Calculated properties

Hf$_{4}$PtPd (space group P4/mmm), ε_[001] = -1.2%, uniaxial by HSE06 → average DOS within approximately ±0.2 eV of the Fermi level 0.443 states/eV per atom, strain-induced change in total energy 0.727 meV/atom, uniaxial stress σ (positive in tension) -0.955 GPa
InAl$_{4}$As$_{4}$Sb (space group Imm2) by PBEsol → directionally averaged hole effective mass (harmonic mean) 0.186 m_0, Hill shear modulus 34.02 GPa, Young's modulus (Voigt–Reuss–Hill average) 86.78 GPa, ν$_{H}$ 0.276, empirical Vickers hardness estimate 5.136 GPa